First-principles data

r²SCAN-D4//ωB97X-D3(BJ) gives the product complex of the gas-phase protolysis Hf(N(CH3)2)4 + CH3CH(CH3)OH → Hf(CH3CH(CH3)O)(N(CH3)2)3 + HN(CH3)2 (singlet) (remark: not checked against measurements) a H − H(separated reactants) at 298 K of -139.7 kJ/mol.

r²SCAN gives Bi substituted at the Ru position in non-crystalline Ru80P20 (mean over sites) (remark: this method missed its lab check; a learned potential made the glass; some hops end in hardly any well; some hops differ from the host atom's; only 2 sites gave a value; sites were chosen for an easy hop of the host's atom) an Ea(vacancy hop) − Ea(Ru self-hop), from barrier difference minus vacancy binding of -1.27 eV.